polar o-phase (Pca21) ZrO₂ (100) film with 6 layers of metal ions and vacuum on both sides, polar axis [001], HCl-covered surfaces (1 HCl/26 Å² each) | HSE06 on r2SCAN+rVV10 geometries (remark: not checked against measurements; sensitive to the arrangement of H; the k-mesh can miss a band edge) | ionisation energy (mean of both faces) 8.46 eV | electron affinity (mean of both faces) 3.57 eV | calculated band gap (counting any surface states) 4.89 eV
a free-standing (001) film of 6 cation layers cut from polar orthorhombic (Pca21) HfO2, polar axis c, with 2 × (OH⁻ added on the positive face and H⁺ added on the negative face) per 26 Å² cell, faces named by its polarization as cut | HSE06 on r2SCAN+rVV10 geometries (remark: not checked against measurements; the film left that phase as it relaxed, and what it became depends on the search; sensitive to the arrangement of H; the k-mesh can miss a band edge) | ionisation energy (polarization's positive face) 7.43 eV | ionisation energy (polarization's negative face) 7.43 eV | electron affinity (polarization's positive face) 1.78 eV | electron affinity (polarization's negative face) 1.79 eV | calculated band gap (counting any surface states) 5.64 eV
a free-standing (101) film of 8 cation layers cut from polar orthorhombic (Pca21) Hf0.5Zr0.5O2, polar axis c, Hf and Zr in alternate planes, at -3% biaxial strain, with 1 × (OH⁻ added on the positive face and H⁺ added on the negative face) per 35 Å² cell | r2SCAN+rVV10 (remark: not checked against measurements; sensitive to the arrangement of H; the k-mesh can miss a band edge) | ionisation energy (polarization's positive face) 6.17 eV | ionisation energy (polarization's negative face) 6.17 eV | electron affinity (polarization's positive face) 2.02 eV | electron affinity (polarization's negative face) 2.02 eV | calculated band gap (counting any surface states) 4.15 eV